Calculated properties

crystal & space group & functional & remark & result \\
\hline
Ti3Nb3C4Si2 & P3m1 & PET-OMAD-S (machine-learned potential) & - & single-crystal elastic constant C44 163.9 GPa; ν (Hill average) 0.247; polycrystalline longitudinal elastic wave velocity vl 7.708 km s⁻¹; S-wave velocity of the polycrystalline material 4.465 km s⁻¹; Debye characteristic temperature from elastic data 639.0 K \\
GaAlAsSb & P3m1 & DFT-PBEsol & - & single-crystal elastic constant C44 26.86 GPa; ν (Hill average) 0.268; theoretical Vickers hardness (Hv, empirical model) 4.942 GPa; polycrystalline longitudinal elastic wave velocity vl 4.666 km s⁻¹; S-wave velocity of the polycrystalline material 2.629 km s⁻¹; Debye characteristic temperature from elastic data 295.0 K \\
Rb₂CaMgBi₂ & P4̄m2 & PET-OMat-S (machine-learned potential) & - & single-crystal elastic constant C44 8.48 GPa; ν (Hill average) 0.247; polycrystalline longitudinal elastic wave velocity vl 2.619 km s⁻¹; S-wave velocity of the polycrystalline material 1.518 km s⁻¹; Debye characteristic temperature from elastic data 146.2 K \\
InSi₂ & R3̄m & MACE-MPA-0 (machine-learned potential) & - & single-crystal elastic constant C44 2.17 GPa; ν (Hill average) 0.369; polycrystalline longitudinal elastic wave velocity vl 3.523 km s⁻¹; S-wave velocity of the polycrystalline material 1.607 km s⁻¹; Debye characteristic temperature from elastic data 192.0 K \\
Ir₂CoGa & P4/mmm & hybrid DFT (HSE06) & not the ground state; doubtful & single-crystal elastic constant C44 109.8 GPa; ν (Hill average) 0.356; polycrystalline longitudinal elastic wave velocity vl 4.764 km s⁻¹; S-wave velocity of the polycrystalline material 2.250 km s⁻¹; Debye characteristic temperature from elastic data 316.7 K \\
NaSbSSe & R3m & PET-OMAD-S (machine-learned potential) & - & single-crystal elastic constant C44 10.98 GPa; ν (Hill average) 0.307; polycrystalline longitudinal elastic wave velocity vl 3.760 km s⁻¹; S-wave velocity of the polycrystalline material 1.985 km s⁻¹; Debye characteristic temperature from elastic data 228.1 K \\
Ti₃Pt₃Ge₂Pb & I4̄m2 & PET-OMAD-S (machine-learned potential) & - & single-crystal elastic constant C44 70.97 GPa; ν (Hill average) 0.327; polycrystalline longitudinal elastic wave velocity vl 4.530 km s⁻¹; S-wave velocity of the polycrystalline material 2.296 km s⁻¹; Debye characteristic temperature from elastic data 290.8 K \\
TiAu₃In₂ & P4/mmm & MACE-MPA-0 (machine-learned potential) & - & single-crystal elastic constant C44 11.37 GPa; ν (Hill average) 0.436; polycrystalline longitudinal elastic wave velocity vl 2.745 km s⁻¹; S-wave velocity of the polycrystalline material 0.922 km s⁻¹; Debye characteristic temperature from elastic data 115.9 K \\
YAgOTe & R3̄m & DFT-PBEsol & - & single-crystal elastic constant C44 58.01 GPa; ν (Hill average) 0.316; polycrystalline longitudinal elastic wave velocity vl 4.394 km s⁻¹; S-wave velocity of the polycrystalline material 2.280 km s⁻¹; Debye characteristic temperature from elastic data 279.0 K \\
Al8As5Sb3 & R3m & PET-OMAD-S (machine-learned potential) & - & single-crystal elastic constant C44 29.39 GPa; ν (Hill average) 0.272; theoretical Vickers hardness (Hv, empirical model) 4.838 GPa; polycrystalline longitudinal elastic wave velocity vl 5.090 km s⁻¹; S-wave velocity of the polycrystalline material 2.849 km s⁻¹; Debye characteristic temperature from elastic data 322.3 K \\
Ti₄CSb₂P & P3̄m1 & PET-OMat-S (machine-learned potential) & - & single-crystal elastic constant C44 100.8 GPa; ν (Hill average) 0.280 \\
RbLiZnF6 & P312 & DFT-PBEsol & - & single-crystal elastic constant C44 12.64 GPa; ν (Hill average) 0.351; polycrystalline longitudinal elastic wave velocity vl 3.458 km s⁻¹; S-wave velocity of the polycrystalline material 1.658 km s⁻¹; Debye characteristic temperature from elastic data 222.8 K \\
Mg2YN & R-3m & PET-OMat-S (machine-learned potential) & - & single-crystal elastic constant C44 17.09 GPa; ν (Hill average) 0.276; polycrystalline longitudinal elastic wave velocity vl 5.245 km s⁻¹; S-wave velocity of the polycrystalline material 2.919 km s⁻¹; Debye characteristic temperature from elastic data 360.1 K \\
Mg4ZnS5 & I-4m2 & SevenNet-0 (machine-learned potential) & - & single-crystal elastic constant C44 32.80 GPa; ν (Hill average) 0.316; polycrystalline longitudinal elastic wave velocity vl 6.080 km s⁻¹; S-wave velocity of the polycrystalline material 3.152 km s⁻¹; Debye characteristic temperature from elastic data 371.9 K \\
Zn₂SnSiSb₄ & I4̄ & DFT-PBEsol & - & single-crystal elastic constant C44 35.78 GPa; maximum zone-centre vibrational frequency of the computational cell 323.0 1/cm; ν (Hill average) 0.272; polycrystalline longitudinal elastic wave velocity vl 4.019 km s⁻¹; S-wave velocity of the polycrystalline material 2.248 km s⁻¹; Debye characteristic temperature from elastic data 242.5 K \\
Ag₃Ge & Pm3̄m & DFT-PBEsol & - & single-crystal elastic constant C44 35.02 GPa; ν (Hill average) 0.389; polycrystalline longitudinal elastic wave velocity vl 3.834 km s⁻¹; S-wave velocity of the polycrystalline material 1.635 km s⁻¹; Debye characteristic temperature from elastic data 214.8 K \\
WPt2Cu & P4/mmm & EAM (force field) & - & single-crystal elastic constant C44 71.99 GPa; ν (Hill average) 0.383; polycrystalline longitudinal elastic wave velocity vl 3.741 km s⁻¹; S-wave velocity of the polycrystalline material 1.632 km s⁻¹; Debye characteristic temperature from elastic data 223.9 K \\
ZrPtGe & F4̄3m & DFT-PBEsol & - & single-crystal elastic constant C44 78.95 GPa; ν (Hill average) 0.321; polycrystalline longitudinal elastic wave velocity vl 4.878 km s⁻¹; S-wave velocity of the polycrystalline material 2.506 km s⁻¹; Debye characteristic temperature from elastic data 312.2 K \\
Zr2CrN & R-3m & SevenNet-0 (machine-learned potential) & - & single-crystal elastic constant C44 20.12 GPa; ν (Hill average) 0.353; polycrystalline longitudinal elastic wave velocity vl 4.843 km s⁻¹; S-wave velocity of the polycrystalline material 2.311 km s⁻¹; Debye characteristic temperature from elastic data 305.1 K \\
Cu5InP & P4/mmm & PET-OMat-S (machine-learned potential) & - & single-crystal elastic constant C44 34.57 GPa; ν (Hill average) 0.351; polycrystalline longitudinal elastic wave velocity vl 4.510 km s⁻¹; S-wave velocity of the polycrystalline material 2.162 km s⁻¹; Debye characteristic temperature from elastic data 299.9 K \\
NbMoAl₁₀ & P312 & PET-OMat-S (machine-learned potential) & - & single-crystal elastic constant C44 106.9 GPa; ν (Hill average) 0.179; polycrystalline longitudinal elastic wave velocity vl 7.583 km s⁻¹; S-wave velocity of the polycrystalline material 4.741 km s⁻¹; Debye characteristic temperature from elastic data 619.5 K \\
CuAgZnSiS₄ & I4̄ & PET-OMAD-S (machine-learned potential) & - & single-crystal elastic constant C44 38.34 GPa; ν (Hill average) 0.344; polycrystalline longitudinal elastic wave velocity vl 5.208 km s⁻¹; S-wave velocity of the polycrystalline material 2.542 km s⁻¹; Debye characteristic temperature from elastic data 319.6 K \\
TaTiW₆ & P4/mmm & DFT-PBEsol & - & single-crystal elastic constant C44 97.50 GPa; ν (Hill average) 0.325; polycrystalline longitudinal elastic wave velocity vl 4.944 km s⁻¹; S-wave velocity of the polycrystalline material 2.516 km s⁻¹; Debye characteristic temperature from elastic data 334.6 K \\
Al₄BNAs₄ & R3m & PET-OMat-S (machine-learned potential) & - & single-crystal elastic constant C44 37.58 GPa; ν (Hill average) 0.291; theoretical Vickers hardness (Hv, empirical model) 6.093 GPa; polycrystalline longitudinal elastic wave velocity vl 5.978 km s⁻¹; S-wave velocity of the polycrystalline material 3.247 km s⁻¹; Debye characteristic temperature from elastic data 405.9 K \\
HgBiP & R3m & DFT (r2SCAN) & doubtful: it relaxed to a cell whose proportions differ from the given one's by over 8% & single-crystal elastic constant C44 4.29 GPa; ν (Hill average) 0.320; polycrystalline longitudinal elastic wave velocity vl 1.892 km s⁻¹; S-wave velocity of the polycrystalline material 0.974 km s⁻¹; Debye characteristic temperature from elastic data 104.1 K \\
MgLaCuGa & F-43m & hybrid DFT (HSE06) & - & single-crystal elastic constant C44 28.28 GPa; ν (Hill average) 0.301; polycrystalline longitudinal elastic wave velocity vl 4.099 km s⁻¹; S-wave velocity of the polycrystalline material 2.188 km s⁻¹; Debye characteristic temperature from elastic data 261.1 K \\
In₃Ga₅Se₅S₃ & P3m1 & MACE-MPA-0+D3(BJ) (machine-learned potential) & - & single-crystal elastic constant C44 12.67 GPa; ν (Hill average) 0.250 \\
Ga2Al5P4Bi3 & R3m & PET-OMat-S (machine-learned potential) & - & single-crystal elastic constant C44 25.47 GPa; ν (Hill average) 0.288; polycrystalline longitudinal elastic wave velocity vl 4.326 km s⁻¹; S-wave velocity of the polycrystalline material 2.361 km s⁻¹; Debye characteristic temperature from elastic data 265.6 K \\
LiSr₂NTe & P4/mmm & DFT-PBEsol & - & single-crystal elastic constant C44 38.38 GPa; ν (Hill average) 0.200; polycrystalline longitudinal elastic wave velocity vl 4.639 km s⁻¹; S-wave velocity of the polycrystalline material 2.842 km s⁻¹; Debye characteristic temperature from elastic data 328.3 K \\
PtAl₆Ge₂ & P6̄2m & PET-OMAD-S (machine-learned potential) & - & single-crystal elastic constant C44 37.59 GPa; ν (Hill average) 0.306; polycrystalline longitudinal elastic wave velocity vl 5.138 km s⁻¹; S-wave velocity of the polycrystalline material 2.715 km s⁻¹; Debye characteristic temperature from elastic data 353.6 K \\
In3Ga3Al2As8 & R3m & DFT-PBEsol & - & single-crystal elastic constant C44 29.77 GPa; ν (Hill average) 0.274; theoretical Vickers hardness (Hv, empirical model) 5.095 GPa; polycrystalline longitudinal elastic wave velocity vl 4.622 km s⁻¹; S-wave velocity of the polycrystalline material 2.581 km s⁻¹; Debye characteristic temperature from elastic data 293.6 K \\
ordered Mg₀.₈Zn₀.₂O & I4/mmm & PET-OMat-S+D3(BJ) (machine-learned potential) & - & single-crystal elastic constant C44 127.5 GPa; ν (Hill average) 0.222; polycrystalline longitudinal elastic wave velocity vl 8.629 km s⁻¹; S-wave velocity of the polycrystalline material 5.157 km s⁻¹; Debye characteristic temperature from elastic data 802.9 K \\